Computed values

Compound	System	Theory	Remark	Hf 4f7/2 BE shift from the substrate signal [eV]	Hf 4f7/2 CLS in the initial-state approximation, relative to the substrate peak [eV]	Hf 4f7/2 core-level shift from the substrate line (final-state part only) [eV]
surface-fluorinated (-111)-oriented monoclinic HfO2 (fluorine areal density 18.3 nm⁻²)	surface Hf atom (bonded to 3 O, 4 F and H; 2.2 Å below the adsorbate-free surface's top heavy atom) beside intact adsorbed SiHMe3, coverage 0.76 per nm²	r2SCAN ΔSCF on r2SCAN+rVV10 geometries	its lab check passed, but had no case like this; the surface is metastable, as it has a lower form; a bond of the surface opens; less sure for a transition metal in a compound	0.83	0.69	0.14